1. Ag2BaSn2 [I4/mmm]: r²SCAN per-atom electron population of the occupied Sn(5p) states 3.0, occupied Sn 5p band centre relative to E_F -2.49 eV
2. BaEuNaO9Si3 [P2_12_12_1]: r²SCAN per-atom electron population of the occupied Si(3p) states 0.9, centre of gravity of the occupied Si 3p states with respect to the top of the valence band -4.48 eV, per-atom electron population of the occupied O(2p) states 5.1, centre of gravity of the occupied O 2p states with respect to the top of the valence band -2.69 eV
3. Rb3BiSe3 [P213]: r2SCAN+rVV10 per-atom electron population of the occupied Rb(4p) states 6.0, centre of gravity of the occupied Rb 4p states with respect to the top of the valence band -10.22 eV, per-atom electron population of the occupied Bi(6s) states 1.8, centre of gravity of the occupied Bi 6s states with respect to the top of the valence band -10.03 eV, per-atom electron population of the occupied Bi(6p) states 2.6, per-atom electron population of the occupied Se(4p) states 5.0
4. MgNbO6Ta [P2_12_12]: r²SCAN per-atom electron population of the occupied Ta(5d) states 2.3, centre of gravity of the occupied Ta 5d states with respect to the top of the valence band -3.37 eV, per-atom electron population of the occupied Nb(4d) states 2.5, centre of gravity of the occupied Nb 4d states with respect to the top of the valence band -3.42 eV, per-atom electron population of the occupied O(2p) states 4.9, centre of gravity of the occupied O 2p states with respect to the top of the valence band -2.11 eV
5. Si2Zr3 [P4/mbm]: r²SCAN per-atom electron population of the occupied Zr(4d) states 3.2, occupied Zr 4d band centre relative to E_F -1.72 eV, per-atom electron population of the occupied Si(3p) states 3.0, occupied Si 3p band centre relative to E_F -2.92 eV
6. I3LuO9 [P2_1/c]: r²SCAN per-atom electron population of the occupied O(2p) states 4.9, centre of gravity of the occupied O 2p states with respect to the top of the valence band -2.16 eV
7. Rb3Tb3NpS8 [R-3m]: r2SCAN+rVV10 per-atom electron population of the occupied Rb(4p) states 6.0, centre of gravity of the occupied Rb 4p states with respect to the top of the valence band -10.62 eV, per-atom electron population of the occupied Tb(5d) states 1.8, per-atom electron population of the occupied Np(6d) states 2.3, per-atom electron population of the occupied Np(5f) states 3.9, centre of gravity of the occupied Np 5f states with respect to the top of the valence band -0.79 eV
8. CeIrPtSi2 [P4/nmm]: r²SCAN per-atom electron population of the occupied Pt(5d) states 8.9, occupied Pt 5d band centre relative to E_F -4.71 eV, per-atom electron population of the occupied Si(3p) states 2.7, occupied Si 3p band centre relative to E_F -4.19 eV
9. Ca3AuN [Pnma]: r²SCAN per-atom electron population of the occupied Au(5d) states 9.9, occupied Au 5d band centre relative to E_F -4.53 eV, per-atom electron population of the occupied N(2p) states 4.9, occupied N 2p band centre relative to E_F -2.06 eV
10. CsK2O8P2Sc [P-3m1]: r²SCAN per-atom electron population of the occupied Cs(5p) states 5.9, centre of gravity of the occupied Cs 5p states with respect to the top of the valence band -6.27 eV, per-atom electron population of the occupied K(3p) states 6.0, centre of gravity of the occupied K 3p states with respect to the top of the valence band -11.75 eV, per-atom electron population of the occupied Sc(3d) states 1.2, centre of gravity of the occupied Sc 3d states with respect to the top of the valence band -3.69 eV
11. CuS7SiSm3 [P6_3]: r²SCAN per-atom electron population of the occupied Sm(5d) states 1.8, per-atom electron population of the occupied Cu(3d) states 9.7, centre of gravity of the occupied Cu 3d states with respect to the top of the valence band -1.70 eV, per-atom electron population of the occupied Si(3p) states 2.2, per-atom electron population of the occupied S(3p) states 4.7, centre of gravity of the occupied S 3p states with respect to the top of the valence band -2.68 eV
12. TiYZr [Pmmn]: r²SCAN per-atom electron population of the occupied Y(4d) states 2.2, occupied Y 4d band centre relative to E_F -1.26 eV, per-atom electron population of the occupied Zr(4d) states 3.2, occupied Zr 4d band centre relative to E_F -1.27 eV, per-atom electron population of the occupied Ti(3d) states 2.8, occupied Ti 3d band centre relative to E_F -1.19 eV
13. CeO6Sr2Zr [P2_1/c]: r²SCAN per-atom electron population of the occupied O(2p) states 5.0, centre of gravity of the occupied O 2p states with respect to the top of the valence band -1.33 eV
14. AcCe2Na3Te6 [C2/m]: r2SCAN+rVV10 per-atom electron population of the occupied Ce(5d) states 1.8, per-atom electron population of the occupied Ce(4f) states 1.2, centre of gravity of the occupied Ce 4f states with respect to the top of the valence band -0.15 eV, per-atom electron population of the occupied Ac(6d) states 1.9, per-atom electron population of the occupied Ac(5f) states 0.4, centre of gravity of the occupied Ac 5f states with respect to the top of the valence band -2.78 eV
15. Ga2Al3O8 [C2/m]: r²SCAN per-atom electron population of the occupied O(2p) states 5.0, occupied O 2p band centre relative to E_F -2.86 eV
16. C2Pr2W [P4_2/mnm]: r²SCAN per-atom electron population of the occupied Pr(5d) states 2.2, occupied Pr 5d band centre relative to E_F -2.43 eV, per-atom electron population of the occupied W(5d) states 4.6, occupied W 5d band centre relative to E_F -3.28 eV, per-atom electron population of the occupied C(2p) states 3.1, occupied C 2p band centre relative to E_F -3.40 eV
17. VNiGe [Pnma]: r²SCAN per-atom electron population of the occupied V(3d) states 3.9, occupied V 3d band centre relative to E_F -1.82 eV, per-atom electron population of the occupied Ni(3d) states 8.9, occupied Ni 3d band centre relative to E_F -2.54 eV, per-atom electron population of the occupied Ge(4s) states 1.4, occupied Ge 4s band centre relative to E_F -9.85 eV
18. Y3InTe6 [Cmc21]: r2SCAN+rVV10 per-atom electron population of the occupied Y(4d) states 1.8, per-atom electron population of the occupied In(5s) states 1.1, centre of gravity of the occupied In 5s states with respect to the top of the valence band -6.17 eV, per-atom electron population of the occupied In(5p) states 1.7, per-atom electron population of the occupied Te(5s) states 1.7, centre of gravity of the occupied Te 5s states with respect to the top of the valence band -10.71 eV
19. La6CoRuSn2 [I4/mmm]: r²SCAN per-atom electron population of the occupied Ru(4d) states 7.3, occupied Ru 4d band centre relative to E_F -2.98 eV, per-atom electron population of the occupied Sn(5s) states 1.5, occupied Sn 5s band centre relative to E_F -6.80 eV, per-atom electron population of the occupied Sn(5p) states 3.1, occupied Sn 5p band centre relative to E_F -1.49 eV
20. PtZn5 [P-62m]: r²SCAN per-atom electron population of the occupied Pt(5d) states 9.4, occupied Pt 5d band centre relative to E_F -3.62 eV, per-atom electron population of the occupied Zn(3d) states 10, occupied Zn 3d band centre relative to E_F -7.78 eV
21. Au3Cl2Cs6I [C2/m]: r2SCAN+rVV10 per-atom electron population of the occupied Cs(5p) states 6.0, centre of gravity of the occupied Cs 5p states with respect to the top of the valence band -7.39 eV, per-atom electron population of the occupied Au(5d) states 10, centre of gravity of the occupied Au 5d states with respect to the top of the valence band -1.11 eV, per-atom electron population of the occupied I(5p) states 5.7, centre of gravity of the occupied I 5p states with respect to the top of the valence band -1.01 eV
22. Al2CuGa [Cmcm]: r²SCAN per-atom electron population of the occupied Al(3p) states 2.2, occupied Al 3p band centre relative to E_F -4.20 eV
23. CaRh4Sc3 [R-3m]: r²SCAN per-atom electron population of the occupied Sc(3d) states 1.7, occupied Sc 3d band centre relative to E_F -2.41 eV, per-atom electron population of the occupied Rh(4d) states 8.5, occupied Rh 4d band centre relative to E_F -2.48 eV
24. AgAl3Y2Zn4 [P-4m2]: r²SCAN per-atom electron population of the occupied Y(4d) states 2.4, occupied Y 4d band centre relative to E_F -1.96 eV, per-atom electron population of the occupied Ag(4d) states 9.8, occupied Ag 4d band centre relative to E_F -5.18 eV, per-atom electron population of the occupied Zn(3d) states 9.9, occupied Zn 3d band centre relative to E_F -7.60 eV
25. Ca2Zn3InAl4 [P-4m2]: r²SCAN per-atom electron population of the occupied Al(3p) states 2.9, occupied Al 3p band centre relative to E_F -2.71 eV
26. Hf3In4Ti2 [C2/m]: r²SCAN per-atom electron population of the occupied Hf(5d) states 3.1, occupied Hf 5d band centre relative to E_F -1.70 eV, per-atom electron population of the occupied Ti(3d) states 2.8, occupied Ti 3d band centre relative to E_F -1.39 eV, per-atom electron population of the occupied In(5s) states 1.1, occupied In 5s band centre relative to E_F -6.21 eV
27. AlF5In2 [Cmcm]: r2SCAN+rVV10 per-atom electron population of the occupied F(2p) states 5.6, centre of gravity of the occupied F 2p states with respect to the top of the valence band -4.90 eV
28. Mo2TiV [F-43m]: r²SCAN per-atom electron population of the occupied Ti(3d) states 2.9, occupied Ti 3d band centre relative to E_F -1.63 eV, per-atom electron population of the occupied V(3d) states 3.8, occupied V 3d band centre relative to E_F -1.56 eV, per-atom electron population of the occupied Mo(4d) states 5.3, occupied Mo 4d band centre relative to E_F -2.25 eV
29. SrCaPdAl [R3m]: r2SCAN+rVV10 per-atom electron population of the occupied Pd(4d) states 9.5, occupied Pd 4d band centre relative to E_F -3.48 eV, per-atom electron population of the occupied Al(3p) states 2.6, occupied Al 3p band centre relative to E_F -2.10 eV
30. Ga4La3Sc2 [C2/m]: r²SCAN per-atom electron population of the occupied Ga(4s) states 1.2, occupied Ga 4s band centre relative to E_F -5.91 eV, per-atom electron population of the occupied Ga(4p) states 2.4, occupied Ga 4p band centre relative to E_F -1.40 eV
31. AgIn3La3Pt2 [P-62m]: r²SCAN per-atom electron population of the occupied Ag(4d) states 9.7, occupied Ag 4d band centre relative to E_F -5.36 eV, per-atom electron population of the occupied In(5s) states 1.2, occupied In 5s band centre relative to E_F -5.50 eV, per-atom electron population of the occupied In(5p) states 2.1, occupied In 5p band centre relative to E_F -2.18 eV
32. AuPt5Zn2 [Pbam]: r²SCAN per-atom electron population of the occupied Pt(5d) states 9.1, occupied Pt 5d band centre relative to E_F -3.12 eV, per-atom electron population of the occupied Au(5d) states 9.7, occupied Au 5d band centre relative to E_F -4.67 eV, per-atom electron population of the occupied Zn(3d) states 10, occupied Zn 3d band centre relative to E_F -7.11 eV